Simulation summary

compound & space group & functional & remark & result \\
\hline
La6SiSe2S3 & C2/m & r2SCAN+rVV10 & - & lanthanum 5d occupation number per atom 2.1; lanthanum 4f occupation number per atom 0.2; normalized first moment of the occupied La 4f projected density of states about EF -2.35 eV; silicon 3p occupation number per atom 2.9; normalized first moment of the occupied Si 3p projected density of states about EF -1.47 eV; selenium 4p occupation number per atom 4.5 \\
Th2CH2 & P-3m1 & r2SCAN meta-GGA & - & width of the energy range where the principal components of Re ε differ in sign 0.00 eV; avg. Im ε_inter for λ from 800 to 2500 nm 20 \\
La5YSe6 & C2/m & r2SCAN+rVV10 & metallic, and in good metals electrons carry most of the heat & bulk-to-shear modulus ratio 2.25; longitudinal sound velocity vL 4.40 km/s; shear sound velocity 2.32 km/s; Debye-averaged speed of sound 2.60 km/s; Debye temp. 257 K; amorphous limit of the lattice thermal conductivity 0.55 W/(m·K) \\
Rb4BeSb2 & R-3m & r2SCAN+rVV10 & - & splitting of the top two valence bands 0.00 eV \\
Ca3YMn3O3(BO3)4 & Pm & HSE06 hybrid DFT & - & calculated electronic band gap 3.15 eV \\
ZnCoF5 & P-1 & r2SCAN+U & - & effective mass of holes in a direction inclined at 15° to [1−11] 0.97 m0; effective mass of holes in a direction inclined at 23° to [110] 4.6 m0; effective mass of holes in a direction inclined at 15° to [10−1] 17 m0 \\
La2YNi4Ga2 & C2/m & r2SCAN meta-GGA & - & plasma frequency 2.86 eV; √⟨v_F²⟩ 3.13 ×10⁵ m/s; ρλ 20.4 ×10⁻¹⁶ Ω m²; min. plasma freq. 2.20 eV; maximum Drude plasma frequency 3.59 eV; ρλ product along the best axis 14.1 ×10⁻¹⁶ Ω m² \\
K2CdZnCl6 & R-3 & r2SCAN+rVV10 shifted to the HSE06 gap & - & direct optical absorption onset E_onset at 1 μm⁻¹ 4.23 eV; calculated optical absorption onset relative to Eg 0.49 eV; direct optical absorption onset E_onset at 10 μm⁻¹ 5.06 eV; α_direct at λ = 589 nm 0.00 per μm; η_max of an ideal 0.5 μm thick solar cell (direct transitions only) 0.0 % \\
Y2NbRu5Si2 & P4/mbm & r2SCAN meta-GGA & - & Im ε_inter at ħω = 3 eV 23; Im ε_inter at ħω = 5 eV 12 \\
ScTi2O5 & Cc & r2SCAN+U & - & DOS effective mass md* of the conduction band 7.9 m0; effective density of states at the conduction band edge at 300 K 5.6e+20 cm^-3; splitting between the lowest CB and the next like-spin CB 0.02 eV; energy separation to the opposite-spin conduction band minimum 0.10 eV; hole effective mass 5.9 m0; valence band DOS mass 3.1 m0 \\
MnOs2F12 & P-1 & HSE06 hybrid DFT & - & calculated Eg (direct) 3.37 eV \\
MnGaO3 & Cmcm & r2SCAN+U & - & hole effective mass along the b axis 2.9 m0; mh* along a 2.9 m0; hole effective mass along c 26 m0 \\
TlCuMnS3 & P21/m & r2SCAN meta-GGA & - & Mn-projected spin moment magnitude from a calculation with spin-orbit coupling 3.31 μ_B; net spin moment with SOC 3.13 μB per formula unit \\
ThRh2Ga & P63/mmc & r2SCAN meta-GGA & - & reflectance at a wavelength of 450 nm 50 %; reflectance at a wavelength of 550 nm 54 %; reflectance at a wavelength of 633 nm 51 %; reflectance at a wavelength of 650 nm 51 % \\
LaRuAsO & P4/nmm & r2SCAN meta-GGA & - & density of states at the Fermi energy 0.21 per eV per atom \\
LiGdUF8 & I-4 & r2SCAN+U & - & valence band edge splitting ΔEv between spin channels 2.97 eV; CBM offset between the two spin channels 1.08 eV \\